DFT results

cubic ordered In0.25Al0.75P (#215), interstitial chlorine atom, alloy with an ordered atomic arrangement by HSE06 (remark: a lower state may be missing; the guest may have taken a host atom's site; a charge may not be stable; a further charge may be stable; this method missed its lab check) → max. stable charge state q 3 e
orthorhombic antimony selenide, interstitial fluorine atom by DD-RSH-CAM (remark: a lower state may be missing; this method missed its lab check) → max. stable charge state q 1 e, minimum stable charge state -1 e
monoclinic ordered In0.125Al0.875N (#8), gold at the indium position, alloy with an ordered atomic arrangement by HSE06 → max. stable charge state q 1 e, minimum stable charge state -2 e
sphalerite zinc telluride, strontium at the zinc position by DD-RSH-CAM (remark: a further charge may be stable) → max. stable charge state q 2 e, minimum stable charge state 0.00 e